Formula; Space group; Theory; Result
SnCuMg; P-62m; r2SCAN; "mean Bader basin volume (Mg) 6.6 Å³; mean Bader basin volume (Cu) 21.1 Å³; mean Bader basin volume (Sn) 28.0 Å³"
C32H16F12N6O4S8Zn; P-1; r2SCAN+rVV10; "mean Bader basin volume (Zn) 8.7 Å³; mean Bader basin volume (C) 9.1 Å³; mean Bader basin volume (O) 15.5 Å³; mean Bader basin volume (N) 15.2 Å³; mean Bader basin volume (H) 6.0 Å³; mean Bader basin volume (S) 24.8 Å³"